Crystal & Symmetry & Case & Method & Remark & Isotropic component of the ⁹¹Zr hyperfine tensor [MHz] \\
\hline
baddeleyite (ZrO2) & - & complex formed by a C substitutional on O and a Ga substitutional on Zr, charge 0, spin 1/2, on the O site with 3 Zr at a mean 2.09 Å, about C1 symmetry, nucleus: Zr with 7 O at 2.04 to 2.35 Å, 3.32 Å from the atom with the most spin & HSE06 & this charge is never the stable one; the isotropic part is numerically unsure by about 3 MHz; the isotropic part lacks core polarization & -8.32 \\
HfZrO4 & Pc & La on Hf's site next to Sc on Hf's site, polar orthorhombic phase, Hf and Zr in alternate (001) planes, charge -1, spin 1/2, about C1 symmetry, nucleus: Zr with 7 O at 2.03 to 2.30 Å, 3.96 Å from the atom with the most spin & HSE06 & this charge is never the stable one; the isotropic part is numerically unsure by about 3 MHz; the isotropic part lacks core polarization & -19.3 \\